Simulation summary

[HSE06 on r2SCAN geometries] amorphous InGaZnO4 (cooled at 270 K/ps), Ga atom (bonded to 4 O; 3.58 Å from the defect) at an O vacancy holding one H (charge +1; as H on metal; the missing O was bonded to 1 In, 1 Ga and 1 Zn; nearest metals Ga at 2.0 Å, In at 2.1 Å, Zn at 2.7 Å, In at 3.1 Å and Ga at 3.4 Å) (remark: such values missed their lab check; a learned potential made the glass): NQCC C_Q for Ga-71 = 12.3 MHz